Q: What does PET-OMat-S (machine-learned potential) give for monoclinic Ga₂TeSSe (space group Cc) (remark: doubtful: the cell and its end members may not have kept one structure)?
A: The energy of mixing ΔE_mix (reference states: Ga₂S₂Se and Ga₂Te₂Se, both in space group I41md) is -1.645 meV per atom.

Task: estimate the revTPSS result for monoclinic Ga₄Te₃SSe₂ (space group Cm) (remark: doubtful: it includes the strain energy of another functional's geometry).
Answer: energy of mixing ΔE_mix (reference states: Ga₂S₂Se and Ga₂Te₂Se, both in space group I41md) 6.678 meV per atom